Computed values

Q: What does r²SCAN give for an O atom (bonded to 1 In and 2 Ga at 1.92 to 2.14 Å) in amorphous InGaZnO4 (cooled at 270 K/ps) (defect-free, quenched sample 2) (remark: such values missed their lab check; a learned potential made the glass; the sign means little, as η is near 1)?
A: The ¹⁷O quadrupole coupling C_Q (eQV_zz/h) is -3.39 MHz and the asymmetry η$_{Q}$ of the quadrupole coupling tensor is 0.93.